Calculated properties

With GGA-PBE, we obtain for a sheet of Al3P2N an electron affinity (EA) of 2.81 eV.

Calculations on ZrSiS (zirconium silicon sulfide) (space group P4/nmm, #129) with GGA-PBE yield a lowest Γ-point phonon frequency excluding acoustic modes (imaginary reported as negative) of 125.7 cm^-1.

With rigid-ion Morse (force field), we obtain for ordered Sn₀.₅Si₀.₅O₂ (space group Cmmm, #65) (remark: without LO-TO splitting) an ω_max(Γ) of 939 cm^-1.

With SevenNet-l3i5 (machine-learned potential), we obtain for FeAsO3 (space group R3m) (remark: not the ground state) a bulk modulus B of 69 GPa.